Crystal; Symmetry; System; experimental value; Functional; Remark; E_f [eV atom⁻¹]
AgCdY10; I4/mmm; -; -; LDA; -; -0.1
RhMoZr2; Fm-3m; -; -; r²SCAN-L; doubtful: it includes the strain energy of another functional's geometry; -0.4
cubic Y2O3; Ia-3; -; formation enthalpy -1905.3 kJ/mol (298 K); rev-vdW-DF2; doubtful: it includes the strain energy of another functional's geometry; -3.8
Au3Cu5Sc2Ca6; I4mm; -; -; r²SCAN; -; -0.4
GaInB2As3Sb; P1; -; -; r²SCAN; -; 0.1
NiPtCo2Fe6; P4mm; -; -; r²SCAN; doubtful: it includes the strain energy of another functional's geometry; -0.1
RuLiRbF6; P312; -; -; SevenNet-0 (machine-learned potential); -; -2.3
MoScC2; P63/mmc; -; -; LDA; doubtful: it includes the strain energy of another functional's geometry; -0.4
InAl6N7; Imm2; -; -; SevenNet-0 (machine-learned potential); -; -1.2
Sn2Sc3Zr3; Fmmm; -; -; PBEsol; -; -0.4
Pb6ZnMgS8; P-1; -; -; PBEsol; -; -0.6
Al3RhS6; R-3; -; -; r²SCAN; -; -1.0
AlFeMn2Nb2; Cmcm; -; -; r²SCAN; -; -0.2
ordered WGe0.2Si1.8; I4mm; -; -; LDA; doubtful: it includes the strain energy of another functional's geometry; -0.4
AlGa2AsTe3; Cm; -; -; PBEsol; -; -0.3
TlK2Cl3; Immm; -; -; r²SCAN+D3(BJ)-ATM; -; -1.9
ordered Ba0.5Sr0.25Ca0.25; F-43m; -; -; LDA; doubtful: it includes the strain energy of another functional's geometry; 0.1
NbBC; P-6m2; -; -; PET-OMAD-S (machine-learned potential); -; -0.3
W2Mo; Cmcm; -; -; PET-OMAD-S (machine-learned potential); -; 0.0
Ag2B2SSe3; C2; -; -; vdW-DF-cx; doubtful: it includes the strain energy of another functional's geometry; -0.1
Ni3V2; Cmcm; -; -; MACE-MPA-0 (machine-learned potential); -; -0.2
Sn2AgAuCo; P3m1; -; -; SevenNet-0 (machine-learned potential); doubtful: it relaxed to a cell whose proportions differ from the given one's by over 8%; 0.1
Ga2In3As2Sb3; R3m; -; -; r²SCAN; -; -0.3
AlIr2HfSr; I-4m2; -; -; r²SCAN; -; -0.8
Sc2PTe2; R-3m; sheet, 1 layer; -; LDA; doubtful: it includes the strain energy of another functional's geometry; -1.1
Zn2IrTi; P21/m; -; -; SCAN+rVV10; doubtful: it includes the strain energy of another functional's geometry; -0.5
In2SbSe; P4/mmm; -; -; HSE06; doubtful: it includes the strain energy of another functional's geometry; -0.3
Ga4InP3NSb; Cm; -; -; r²SCAN; -; -0.3
BaUO4 (barium monouranate); Pbcm; -; formation enthalpy -1997.1 kJ/mol; HSE06; -; -3.4
Nb3Ti3Ge2Si; P-62m; -; -; PBEsol; -; -0.7
Cd3Se2Te; Fdd2; -; -; PBEsol; -; -0.5
ZnIr2Hf; Fm-3m; -; -; PET-OMat-S (machine-learned potential); -; -0.7